Computed values

## LaPt4Ni in P-31m, neutral La vacancy (next to 6 Ni and 12 Pt), 36-atom cell, from the pure elements
hybrid DFT (HSE06) results
remark: doubtful: it includes the strain energy of another functional's geometry
defect formation enthalpy ΔH$_f$: 6.35 eV

## monoclinic ordered Zr$_{0.25}$Ti$_{0.75}$PtSi in Pm, neutral $\mathrm{V_{Ti}}$ defect (site 1 of 3), 24-atom cell, from the pure elements
hybrid DFT (HSE06) results
remark: doubtful: it includes the strain energy of another functional's geometry
defect formation enthalpy ΔH$_f$: 3.41 eV

## La14YAl in P4/mmm, neutral La vacancy (site 4 of 5), 32-atom cell, from the pure elements
hybrid DFT (HSE06) results
remark: doubtful: it includes the strain energy of another functional's geometry
defect formation enthalpy ΔH$_f$: 1.47 eV

## tetragonal Ca$_5$Sn$_2$Sb in I4/mcm, neutral $\mathrm{O_{i}}$ defect, 32-atom cell, from the pure elements
hybrid DFT (HSE06) results
remark: doubtful: it includes the strain energy of another functional's geometry
defect formation enthalpy ΔH$_f$: -5.64 eV

## Sc4Rh2CoPd in R-3m, neutral B interstitial, 32-atom cell, from the pure elements
DFT (PBEsol) results
defect formation enthalpy ΔH$_f$: 1.10 eV

## rhombohedral ScZn$_3$AlO$_6$ in R3m, neutral $\mathrm{Al_{Zn}}$ defect (site 2 of 3), 33-atom cell, from the pure elements
r²SCAN+rVV10 results
defect formation enthalpy ΔH$_f$: -2.02 eV

## trigonal ZrTaNb$_4$N$_6$ in P3m1, neutral $\mathrm{Ta_{Zr}}$ defect, 48-atom cell, from the pure elements
PET-OMat-S (machine-learned potential) results
defect formation enthalpy ΔH$_f$: 1.27 eV

## tetragonal Mn$_2$CoAl$_3$ in P4/mmm, neutral $\mathrm{V_{Co}}$ defect, 24-atom cell, from the pure elements
DFT-LDA results
remark: doubtful: it includes the strain energy of another functional's geometry
defect formation enthalpy ΔH$_f$: 1.45 eV

## tetragonal ordered LiIn$_{0.5}$Al$_{0.5}$Se$_2$ in I-42m, neutral $\mathrm{Al_{In}}$ defect, 40-atom cell, from the pure elements
r²SCAN+rVV10 results
defect formation enthalpy ΔH$_f$: -0.73 eV

## Sr2Zn3Ga4Si in P-4m2, neutral Ga vacancy (site 1 of 3), 30-atom cell, from the pure elements
hybrid DFT (HSE06) results
remark: doubtful: it includes the strain energy of another functional's geometry
defect formation enthalpy ΔH$_f$: 1.18 eV

## tetragonal NiAu$_2$Zn in P4/mmm, neutral $\mathrm{Ni_{Au}}$ defect, 32-atom cell, from the pure elements
DFT (r2SCAN) results
defect formation enthalpy ΔH$_f$: 0.33 eV

## tetragonal ordered Ge$_{0.75}$Si$_{0.25}$ in I-42d, neutral $\mathrm{Si_{i}}$ defect, 64-atom cell, Ge-rich
optB88-vdW results
remark: doubtful: it includes the strain energy of another functional's geometry
defect formation enthalpy ΔH$_f$: 4.05 eV